First-principles data

B3PW91 run on BSi2As (I-42d, tetragonal) finished: calculated VBM–CBM gap = 1.09 eV
DFT-HSE06 run on LaAlF6 (Fm-3m, cubic) finished: calculated VBM–CBM gap = 9.28 eV
DD-r2SCANH+SOC run on MgZn4SeTe4 (Imm2, orthorhombic) finished: calculated VBM–CBM gap = 2.46 eV
HSE12 run on Ti5Pt3 (Im-3m, cubic), at the lattice parameters of Ti5Rh3 finished: calculated VBM–CBM gap = 0.00 eV
ωB97X run on Si (C2/m, monoclinic), pressure: 0.5 GPa finished: calculated VBM–CBM gap = 5.30 eV; vs lab value: Si (Fd-3m) at ambient pressure: band gap 1.11 eV (298 K)
DFT-HSE06 run on In4P2NSb (Pmm2, orthorhombic) finished: calculated VBM–CBM gap = 0.00 eV
DFT-HSE06 run on Li2Al2SeS3 (C2) finished: calculated VBM–CBM gap = 4.38 eV
DFT-HSE06 run on Bi6O8S (R-3) finished: calculated VBM–CBM gap = 2.85 eV
PBEsol+SOC run on VFe (Pm-3m, cubic) finished: calculated VBM–CBM gap = 0.00 eV
revPBE0 run on ordered Sc0.5Ga0.5N (R-3m, rhombohedral), +2.4% [11-20] uniaxial strain finished: calculated VBM–CBM gap = 3.32 eV
HISS+SOC run on Pb3Zn2SeTe4 (R3m), on the lattice of Hg3Zn2SeTe4 finished: calculated VBM–CBM gap = 0.38 eV
DFT-PBEsol run on Pd4PtAg4 (I4/mmm, tetragonal), +2% [001] uniaxial strain finished: calculated VBM–CBM gap = 0.00 eV